| Formula | Symmetry | Case | Functional | Result | observed |
|---|---|---|---|---|---|
| trigonal Te | P3121 | (0001) surface, 4.0 Å film | PBEsol+D3 | vacuum work function 3.9 eV | Te (hexagonal, P3121): work function 4.95 eV |
| InGaP2 | Amm2 | - | r2SCAN | mean atomic volume 23 Å^3/atom | - |
| zinc-blende SiGe | - | (110) slab, 9.8 Å film, hydrogen-capped | HSE06@PBE | electron affinity χ 3.2 eV | - |
| Mo2AsP | Pmn21 | (100) slab, 4.9 Å film | PBEsol | vacuum work function 4.6 eV | - |